First-principles data

harmonic transition-state theory on rev-vdW-DF2 gives CH3OH(ads) → CH2OH(ads) + H(ads) on the Ir(111) surface (remark: this method missed its lab check on barriers) a log10(k1/s⁻¹), forward step, T = 200 °C of 6.8, a log10(k1/s⁻¹), forward step, T = 300 °C of 7.9, a log10(k1/s⁻¹), forward step, T = 400 °C of 8.7, a log10 of the site-normalized backward rate constant in s⁻¹ at unit coverages, 300 °C of 5.9 and a log10 of the reactive sticking probability at 300 °C of -2.8. transition-state theory on optB88-vdW//r2SCAN+rVV10 predicts that the reaction O-H* + MoCl5 → O-MoCl4* + HCl on 4H-SiC(0001) slab with every top-layer silicon atom terminated by one OH group (0.98 nm² cell, gas at 10 Pa) (remark: not checked against measurements; on the hexagonally stacked one of this polytype's two terraces) has an Ea for desorption of the gaseous product (Arrhenius, 250 °C) of 0.28 eV and a log10 of the rate coefficient for desorption of the gaseous product in s⁻¹ at 250 °C of 11.7.